DFT results

rhombohedral RbYbO2 [R-3m, rhombohedral] / DFT-r2SCAN / density ρ 7.35 g/cc / formation energy with respect to competing phases -117 meV/atom / energy of cohesion 4.82 eV/atom; vs experiment: density 7.4 g/cm³
tetragonal NaLaV2O6 [P4mm, tetragonal] / r²SCAN+U / density ρ 5.35 g/cc / formation energy with respect to competing phases 40 meV/atom / N(EF) 0.11 per eV per atom